Calculated properties

crystal; symmetry; case; theory; work function [eV]
tetragonal CoGa2(101) slab; #123; -; r2SCAN; 4.49
tetragonal TbTiP(001) slab; #129; -; r2SCAN; 2.73
LiZrCu4; F-43m; (100) surface; r2SCAN; 3.74
orthorhombic Tb2Zn2Ga3(151) slab; #63; -; r2SCAN; 4.11
orthorhombic TiReB(150) slab; #63; -; r2SCAN; 4.68
Co3Al4; R-3m; (0001) surface; r2SCAN; 4.57
tetragonal PdPt4(121) slab; #87; -; r2SCAN; 5.60
C14 Mo2Co3Si(11-22) slab; -; -; r2SCAN; 4.38
orthorhombic Zr4BN(110) slab; #74; -; r2SCAN; 3.60
tetragonal YAgSnSb(102) slab; #129; -; r2SCAN; 4.11
L12 ScAl3(221) slab; -; -; LDA; 4.18
Zr2Zn; I4/mmm; (213) surface; r2SCAN; 3.77
orthorhombic MoAl3(112) slab; #71; -; r2SCAN; 4.50
tetragonal Y2MgNi2(210) slab; #127; without spin polarization; r2SCAN; 3.08
orthorhombic VMn2B4(015) slab; #71; -; r2SCAN; 4.56
monoclinic Y2IrGe(10-1) slab; #11; -; r2SCAN; 3.15